Simulation summary

HSE gives Be on Al's site next to Mg on Al's site in wurtzite AlN in P63mc (charge 0, spin 1, about C1 symmetry, nucleus: N with 1 Be at 1.70 Å, 2 Al at 1.92 to 1.95 Å and 1 Mg at 2.21 Å, 3.22 Å from the atom with the most spin) an a<sub>iso</sub>(¹⁴N) of 9.98 MHz, a ¹⁴N anisotropic hyperfine constant b (A∥ = a + 2b) of 16.6 MHz, an e²Qq/h (¹⁴N) of 5.47 MHz, a quadrupole asymmetry parameter of 0.06, an atomic spin population (Voronoi partitioning) of 0.738 electrons and a net s-electron spin within the atom's projector augmented-wave sphere of 0.017 electrons.